Q: What does r²SCAN-L give for CaLaPd2As2 (P-3m1)?
A: The mean density of states in a window of roughly ±0.2 eV centred on E_F is 0.293 states/eV per atom.